At the r²SCAN+rVV10 level, Mn2 Pa1 Te6 Tl3 in C2/m, no. 12 shows a nearest neighbours (Mn–Te) of 2.93 Å, a nearest neighbours (Pa–Te) of 3.00 Å and a nearest neighbours (Tl–Te) of 3.39 Å. At the r2SCAN level, As1 O5 Sc1 Sr1 in C2/c, no. 15 shows a nearest neighbours (As–O) of 1.69 Å, a nearest neighbours (Sc–O) of 1.96 Å and a nearest neighbours (Sr–O) of 2.35 Å. According to r²SCAN+rVV10, C14H8Mn2MoN12 in P-1, no. 2 has a nearest neighbours (N–H) of 1.01 Å, a nearest neighbours (C–H) of 1.08 Å, a nearest neighbours (C–N) of 1.16 Å, a nearest neighbours (Mn–N) of 2.02 Å and a nearest neighbours (Mo–C) of 2.11 Å. At the r2SCAN level, Ag3 Cu2 In4 in C2/m, no. 12 shows a nearest neighbours (Cu–In) of 2.63 Å, a nearest neighbours (Cu–Ag) of 2.71 Å and a nearest neighbours (Ag–Ag) of 2.82 Å. At the r2SCAN level, Ag5 Ba3 in Cmcm, no. 63 shows a nearest neighbours (Ag–Ag) of 2.80 Å and a nearest neighbours (Ba–Ag) of 3.45 Å. At the r2SCAN level, As2 La1 Rh1 Ru1 in I-4m2, no. 119 shows a nearest neighbours (Rh–As) of 2.43 Å, a nearest neighbours (Ru–As) of 2.43 Å and a nearest neighbours (La–As) of 3.29 Å. At the r2SCAN level, Fe5 Ni3 in Fmmm, no. 69 shows a nearest neighbours (Fe–Fe) of 2.49 Å, a nearest neighbours (Fe–Ni) of 2.49 Å and a nearest neighbours (Ni–Ni) of 2.49 Å. According to r²SCAN+rVV10, C13H17NOS in P-1, no. 2 has a nearest neighbours (C–H) of 1.08 Å, a nearest neighbours (C–N) of 1.33 Å, a nearest neighbours (C–C) of 1.39 Å, a nearest neighbours (C–O) of 1.42 Å and a nearest neighbours (C–S) of 1.68 Å. At the r2SCAN level, Pt2 Sn1 Tl1 in Pmmn, no. 59 shows a nearest neighbours (Pt–Sn) of 2.70 Å and a nearest neighbours (Pt–Tl) of 2.86 Å. According to r2SCAN, copper hydrogen phosphate in R-3, no. 148 has a nearest neighbours (H–O) of 0.99 Å, a nearest neighbours (P–O) of 1.52 Å and a nearest neighbours (Cu–O) of 1.92 Å. At the r2SCAN level, Li2In2GeS6 in Cc shows a nearest neighbours (Ge–S) of 2.19 Å, a nearest neighbours (In–S) of 2.48 Å and a nearest neighbours (Li–S) of 2.51 Å. According to r²SCAN+U, Cu1 Mn1 O6 Sr3 in C2/c, no. 15 has a nearest neighbours (Mn–O) of 1.91 Å, a nearest neighbours (Cu–O) of 1.99 Å and a nearest neighbours (Sr–O) of 2.45 Å. According to r²SCAN+rVV10, I3 Nb1 Te1 in P2/c, no. 13 has a nearest neighbours (Te–Te) of 2.70 Å, a nearest neighbours (Nb–I) of 2.79 Å and a nearest neighbours (Nb–Te) of 2.79 Å. At the r2SCAN level, Ni2 Pr1 in Fd-3m, no. 227 shows a nearest neighbours (Ni–Ni) of 2.58 Å and a nearest neighbours (Pr–Ni) of 3.03 Å. According to r2SCAN, Rh6 Ti1 Zn5 in Cmmm, no. 65 has a nearest neighbours (Rh–Zn) of 2.59 Å and a nearest neighbours (Ti–Rh) of 2.59 Å. According to r²SCAN+rVV10, C10H22PPt in P-1, no. 2 has a nearest neighbours (C–H) of 1.08 Å, a nearest neighbours (C–C) of 1.43 Å, a nearest neighbours (C–P) of 1.88 Å and a nearest neighbours (Pt–C) of 2.10 Å.